DFT results

GGA-PBEsol predicts that Mg₂Cd₂SiGeO₈ [Imm2] (with the lattice vectors of Mg₂Zn₂SiGeO₈) has a mean NN distance of 1.795 angstrom and an average Cd-site bond length (6 nearest neighbors) of 2.172 angstrom.
DFT-LDA gives NiCu₂Zn [P4/mmm] (remark: without LO-TO splitting) an ω_max(Γ) of 274 cm⁻¹.
GGA-PBEsol predicts that ZrOSe [P4̄m2] has a mass density of 4.894 g/cm3, a mean NN distance of 2.258 angstrom, an a-axis length of 3.688 angstrom, a c-axis length of 9.289 angstrom and an average Se-site bond length (2 nearest neighbors) of 2.513 angstrom.
GGA-PBE gives In₂CuSn [C2/m] (external pressure of 0.5 GPa) an average volume per atom of 24 Å³/atom.